Task: estimate the r²SCAN result for tetragonal niobium molybdenum boride Nb₂MoB₂ (P4/mbm).
Answer: elastic constant (C11) 561 GPa, elastic constant (C12) 117 GPa, elastic constant (C13) 152 GPa, elastic constant (C33) 499 GPa, elastic constant (C44) 206 GPa and elastic constant (C66) 175 GPa

Q: What does r²SCAN give for tetragonal intermetallic Rh₂PdGa₃ (P4/mmm)?
A: The elastic constant (C11) is 292 GPa, the elastic constant (C12) is 106 GPa, the elastic constant (C13) is 172 GPa, the elastic constant (C33) is 204 GPa, the elastic constant (C44) is 60.3 GPa and the elastic constant (C66) is 55.2 GPa.

Q: What does r²SCAN give for ScHfAl2 (Cmmm)?
A: The elastic constant (C44) is 92.7 GPa, the elastic constant (C55) is 60.4 GPa and the elastic constant (C66) is 101 GPa.

Q: What does r²SCAN give for monoclinic iron palladium antimonide Fe₃PdSb₈ (P2/m)?
A: The elastic constant (C46) is -5.2 GPa.

Task: estimate the r²SCAN result for orthorhombic platinum diantimonide (Pnnm).
Answer: elastic constant (C11) 153 GPa, elastic constant (C12) 69.3 GPa, elastic constant (C13) 96.7 GPa, elastic constant (C22) 234 GPa, elastic constant (C23) 53.2 GPa and elastic constant (C33) 186 GPa

Q: What does r²SCAN+U give for cubic bismuth nickel oxide BiNi₂O₄ (Fd3̄m)?
A: The elastic constant (C11) is 189 GPa, the elastic constant (C12) is 143 GPa and the elastic constant (C44) is 37.4 GPa.

Task: estimate the r²SCAN result for orthorhombic intermetallic Ca₂Rh₂Al (Immm).
Answer: elastic constant (C44) 21.0 GPa, elastic constant (C55) 35.9 GPa and elastic constant (C66) 47.3 GPa

Q: What does r²SCAN give for NiPd4Pt (C2/m)?
A: The elastic constant (C46) is -15.9 GPa.

Task: estimate the r²SCAN result for Ca2Rh2Zn3 (C2/m).
Answer: elastic constant (C44) 48.9 GPa, elastic constant (C55) 27.0 GPa, elastic constant (C66) 26.0 GPa, elastic constant (C15) 0.1 GPa, elastic constant (C25) 7.7 GPa and elastic constant (C35) 20.9 GPa

Q: What does r²SCAN+rVV10 give for VN3S2Br2 (P-1)?
A: The elastic constant (C44) is 8.0 GPa, the elastic constant (C55) is 14.9 GPa, the elastic constant (C66) is 6.1 GPa, the elastic constant (C14) is 2.5 GPa, the elastic constant (C15) is -4.7 GPa and the elastic constant (C16) is 1.3 GPa.

Task: estimate the r²SCAN+rVV10 result for C8H15Cl3HgN2 (Cc).
Answer: elastic constant (C44) 1.9 GPa, elastic constant (C55) 3.1 GPa, elastic constant (C66) 4.6 GPa, elastic constant (C15) -1.4 GPa, elastic constant (C25) 1.8 GPa and elastic constant (C35) -0.8 GPa

Task: estimate the r²SCAN result for monoclinic intermetallic Pd₆AuZn (C2/m).
Answer: elastic constant (C44) 70.2 GPa, elastic constant (C55) 38.8 GPa, elastic constant (C66) 71.6 GPa, elastic constant (C15) -21.5 GPa, elastic constant (C25) -4.8 GPa and elastic constant (C35) 24.0 GPa

Q: What does r²SCAN give for tetragonal intermetallic YNiRuGa₂ (I4̄m2)?
A: The elastic constant (C11) is 163 GPa, the elastic constant (C12) is 105 GPa, the elastic constant (C13) is 98.9 GPa, the elastic constant (C33) is 176 GPa, the elastic constant (C44) is 46.6 GPa and the elastic constant (C66) is 73.7 GPa.

Task: estimate the r²SCAN+U result for monoclinic barium zirconium molybdenum oxide Ba₃Zr₂MoO₉ (C2/m).
Answer: elastic constant (C44) 106 GPa, elastic constant (C55) 105 GPa, elastic constant (C66) 89.1 GPa, elastic constant (C15) -13.5 GPa, elastic constant (C25) 13.8 GPa and elastic constant (C35) 9.2 GPa

Task: estimate the r²SCAN result for orthorhombic strontium palladium gallium silicide SrPdGa₂Si (Imm2).
Answer: elastic constant (C11) 135 GPa, elastic constant (C12) 42.6 GPa, elastic constant (C13) 59.2 GPa, elastic constant (C22) 138 GPa, elastic constant (C23) 54.1 GPa and elastic constant (C33) 143 GPa

Task: estimate the r²SCAN result for YZr5P6 (C2/m).
Answer: elastic constant (C46) 41.1 GPa

Task: estimate the r²SCAN+U result for Mg3FeSi2O8 (Pmc21).
Answer: elastic constant (C44) 75.1 GPa, elastic constant (C55) 52.4 GPa and elastic constant (C66) 75.9 GPa

Task: estimate the r²SCAN result for tetragonal intermetallic Ti₅Nb₂Au (I4/mmm).
Answer: elastic constant (C11) 188 GPa, elastic constant (C12) 91.2 GPa, elastic constant (C13) 119 GPa, elastic constant (C33) 179 GPa, elastic constant (C44) 39.4 GPa and elastic constant (C66) 37.3 GPa

Q: What does r²SCAN give for orthorhombic scandium iridium silicide Sc₃IrSi₃ (Pnma)?
A: The elastic constant (C11) is 248 GPa, the elastic constant (C12) is 72.0 GPa, the elastic constant (C13) is 74.5 GPa, the elastic constant (C22) is 230 GPa, the elastic constant (C23) is 97.8 GPa and the elastic constant (C33) is 247 GPa.

Q: What does r²SCAN+rVV10 give for monoclinic AgTeSe₄ (P2/c)?
A: The elastic constant (C11) is 54.9 GPa, the elastic constant (C12) is 35.7 GPa, the elastic constant (C13) is 33.3 GPa, the elastic constant (C22) is 52.0 GPa, the elastic constant (C23) is 27.5 GPa and the elastic constant (C33) is 54.9 GPa.

Task: estimate the r²SCAN result for Sc5HfIn6 (Immm).
Answer: elastic constant (C11) 133 GPa, elastic constant (C12) 56.0 GPa, elastic constant (C13) 39.1 GPa, elastic constant (C22) 124 GPa, elastic constant (C23) 56.7 GPa and elastic constant (C33) 133 GPa

Q: What does r²SCAN give for NiCoTe6 (R-3)?
A: The elastic constant (C11) is 117 GPa, the elastic constant (C12) is 32.9 GPa, the elastic constant (C13) is 53.0 GPa, the elastic constant (C33) is 113 GPa, the elastic constant (C44) is 12.6 GPa and the elastic constant (C14) is 7.6 GPa.

Q: What does r²SCAN give for Mg3Ag2Ga (P4/mmm)?
A: The elastic constant (C11) is 74.5 GPa, the elastic constant (C12) is 62.5 GPa, the elastic constant (C13) is 57.1 GPa, the elastic constant (C33) is 80.3 GPa, the elastic constant (C44) is 52.5 GPa and the elastic constant (C66) is 44.7 GPa.

Task: estimate the r²SCAN result for monoclinic barium tin oxide BaSn₂O₃ (C2).
Answer: elastic constant (C11) 65.1 GPa, elastic constant (C12) 24.9 GPa, elastic constant (C13) 36.2 GPa, elastic constant (C22) 58.3 GPa, elastic constant (C23) 20.0 GPa and elastic constant (C33) 87.1 GPa